Compound & Space group & System & Functional & Remark & Result \\
\hline
(0 0 1) TaPt₂ surface & Cmcm & 7.1 Å film & DFT (PBEsol) & - & E_vac − E_F 4.91 eV \\
(1 0 0) LaCu₂GaGe surface & P4/nmm & 8.4 Å film & PET-MAD-S 1.6 (machine-learned potential) & - & surface formation energy 1.30 J/m² \\
MgLaNi₂As₂ & C2/m & - & DFT (PBEsol) & - & N(E) within ~0.4 eV of E_F 0.469 states/eV per atom \\
(1 0 0) orthorhombic europic fluoride surface & - & 9.9 Å film & HSE06 hybrid DFT & - & CBM depth below vacuum 4.42 eV \\
Li₃Tl₂Br₅ & C2/m & - & r2SCAN+SOC & - & electron effective mass 0.80 m0 \\
In₂Si₂P₃Br₃ & - & sheet & r2SCAN meta-GGA & doubtful & CBM depth below vacuum 4.04 eV \\
(1 0 0) MnCu₄S₅ surface & I4̄ & 8.1 Å film & vdW-DF2 & - & E_vac − E_F 5.70 eV \\
MgCd3Te4 & Pm-3m & - & PET-OMat-S (machine-learned potential) & - & heat of formation -0.41 eV per atom \\
ordered W₀.₅Mo₀.₅S₁.₂₅Te₀.₇₅ & P3m1 & point defect Oᵢ⁰, 48-atom cell, from the pure elements & rVV10 & doubtful: the cells may differ in a second way, such as a distortion that only some of them made, so their differences needn't come from the stated change & formation enthalpy -1.33 eV \\
Hf4GaGeC2 & P-6m2 & Si substituting for C, 1 in 8 & PET-MAD-S 1.6 (machine-learned potential) & - & substitution energy E_sub 3.10 eV \\
ZrTi₆Ge₄ & R3̄m & - & PET-OMat-S (machine-learned potential) & without LO-TO splitting & highest-frequency Γ mode without LO–TO splitting 318 cm⁻¹ \\
Mo5S7SeTe2 & - & I substituting for Te (site 2 of 2) in a sheet, 16.7% I & r2SCAN meta-GGA & - & thickness excluding van der Waals radii 4.310 Å; average distance from the dopant site to its 3 nearest neighbors 2.912 Å; relative variation of the area per atom 0.064 % \\
(0 1 0) ordered Cs₀.₄Li₀.₆Br surface & C2/m & 6.5 Å film & HSE06 hybrid DFT & - & calculated band gap 4.97 eV \\
Pb4Se3Te & Imm2 & (100) surface, 9.3 Å film & r2SCAN meta-GGA & - & CBM depth below vacuum 3.66 eV \\
(1 1 0) MgHfPtZn surface & F4̄3m & 9.1 Å film & HSE06 hybrid DFT & - & E_vac − E_F 4.14 eV \\
(0 1 0) NiAuZn₃ surface & P2₁/m & 7.3 Å film & r2SCAN meta-GGA & - & calculated band gap 0.00 eV \\
(1 1 0) ordered Hf₁.₅Ti₀.₅Pd surface & P4mm & 9.1 Å film & r2SCAN+SOC & doubtful: it includes the strain energy of another functional's geometry & surface formation energy 2.00 J/m² \\
TaW2Al & Immm & - & DFT (PBEsol) & - & bulk modulus B 231 GPa \\
ordered Zr₀.₅Ti₀.₅Si₂ & Pmma & - & MS0 & - & N(E) within ~0.4 eV of E_F 0.269 states/eV per atom \\
(1 1 0) Pt₅Cu surface & C2/m & 5.3 Å film & r2SCAN meta-GGA & - & surface formation energy 1.98 J/m² \\
Ba₄La₃YTe₈ & R3̄m & point defect Sr_Ba (site 1 of 2), 1 in 8 & DFT (PBEsol) & - & substitution energy E_sub 0.36 eV \\
ordered Mg₀.₅Zn₀.₅La₂Ag & C2/m & - & r2SCAN meta-GGA & - & N(E) within ~0.4 eV of E_F 1.012 states/eV per atom \\
Mn5Co & P-62m & - & PET-OMat-S (machine-learned potential) & - & bulk modulus B 194 GPa \\
Pd₆Ag₂B & Fm3̄m & - & PET-OMat-S (machine-learned potential) & - & lowest zone-center optical phonon frequency (negative if imaginary) 78.29 cm⁻¹ \\
Au2Ag5Zn4 & C2/m & Ni substituting for Zn (next to 7 Ag, 2 Au and 3 Zn), 1 in 12 & optB88-vdW & - & N(E) within ~0.4 eV of E_F 0.291 states/eV per atom \\
TiCo₃ & - & (0001) film, about 8 Å thick, with Ta for the outermost Ti & WC & - & net magnetic moment μ 0.64 μB/atom \\
BaAuCu & P6̄m2 & point defect Ni_Au, 1 in 8 & HSE06 hybrid DFT & doubtful: it includes the strain energy of another functional's geometry & substitution energy E_sub 1.58 eV \\
ordered In₀.₇₅Ga₀.₂₅As₀.₅Sb₀.₅ & Pmm2 & point defect Sn_Sb, 1 in 8 & vdW-DF2 & doubtful: it includes the strain energy of another functional's geometry & substitution energy E_sub 0.61 eV \\
Ni₆CuAgAl₄ & I4/mmm & - & HSE06 hybrid DFT & - & calculated band gap 0.00 eV \\
ordered Mo₀.₅W₀.₅Ni₄ & P2/m & - & r2SCAN meta-GGA & - & calculated band gap 0.00 eV \\
(0 1 0) BaO₆Cl₂ surface & Fdd2 & 6.7 Å film & r2SCAN meta-GGA & - & CBM depth below vacuum 1.56 eV \\
La4Ag2O & I4/mmm & - & r2SCAN meta-GGA & - & unit cell dimension a 5.029 Å; lattice parameter c 15.26 Å; density ρ 6.775 g/cc; mean nearest-neighbour distance 2.700 Å; shortest interatomic contact 2.514 Å \\